DFT results

* tetragonal PdNiCu₄ in P4/mmm: r2SCAN+rVV10 density of states within about 0.2 eV of the Fermi level 0.439 states/eV per atom
* RuCu2Al3 in P-3m1: BLYP density of states within about 0.2 eV of the Fermi level 0.328 states/eV per atom
* hexagonal PtTiGa in P6₃/mmc: r2SCAN density of states within about 0.2 eV of the Fermi level 0.954 states/eV per atom
* tetragonal AlYPd₂ in P4/mmm: r2SCAN (remark: doubtful) density of states within about 0.2 eV of the Fermi level 0.454 states/eV per atom, mean Fermi velocity 5.862 10⁵ m/s
* orthorhombic Mg₄Sc₄ZnNi in Cmmm: HSE06 density of states within about 0.2 eV of the Fermi level 0.481 states/eV per atom, shear modulus (Hill average) 34.11 GPa, Young's modulus (Hill average) 85.18 GPa, Poisson's ratio (Hill average) 0.249, longitudinal speed of sound in a polycrystal 5.652 km/s, transverse speed of sound in a polycrystal 3.268 km/s
* tetragonal PtRuNi₂Si₂ in P4mm: LDA density of states within about 0.2 eV of the Fermi level 0.699 states/eV per atom
* TiW2C2 in Immm: LDA density of states within about 0.2 eV of the Fermi level 0.398 states/eV per atom
* hexagonal ZrNbGaC in P6̄m2: PBEsol density of states within about 0.2 eV of the Fermi level 0.341 states/eV per atom, shear modulus (Hill average) 97.67 GPa, Young's modulus (Hill average) 244.9 GPa, elastic constant C11 288.9 GPa, elastic constant C12 105.9 GPa, elastic constant C13 111.5 GPa
* rhombohedral BaRhZn₂ in R3m: HSE12s+SOC density of states within about 0.2 eV of the Fermi level 0.452 states/eV per atom, mean Fermi velocity 4.424 10⁵ m/s
* cubic Na₂Rh in Fm3̄m, at 1 GPa: SCAN density of states within about 0.2 eV of the Fermi level 1.798 states/eV per atom, mean Fermi velocity 1.025 10⁵ m/s, spin polarisation near the Fermi level -93.12 %, largest spin moment on one atom 0.838 μB
* tetragonal Co₂TaSi₃ in P4̄m2: PBEsol density of states within about 0.2 eV of the Fermi level 0.414 states/eV per atom, shear modulus (Hill average) 84.33 GPa, Young's modulus (Hill average) 221.5 GPa, elastic constant C11 305.8 GPa, elastic constant C12 142.8 GPa, elastic constant C13 140.7 GPa
* tetragonal SrPdCuGe₂ in I4̄m2, at 4 GPa: HSE06 density of states within about 0.2 eV of the Fermi level 0.345 states/eV per atom
* L12 TaCo₃, +1.6% biaxial strain in the (111) plane: PBEsol density of states within about 0.2 eV of the Fermi level 1.023 states/eV per atom, mean Fermi velocity 2.456 10⁵ m/s, energy relative to the unstrained cell 10.55 meV/atom, mean in-plane stress, positive in tension 8.742 GPa
* trigonal Sc₂B in P3̄m1: LDA density of states within about 0.2 eV of the Fermi level 1.230 states/eV per atom, mean Fermi velocity 1.942 10⁵ m/s
* orthorhombic TiV₂Sb in Ama2: revTPSS density of states within about 0.2 eV of the Fermi level 1.344 states/eV per atom
* hexagonal AgTi₄SnC₂ in P6̄m2, on the lattice of MgTi4SnC2: r2SCAN+rVV10 density of states within about 0.2 eV of the Fermi level 0.579 states/eV per atom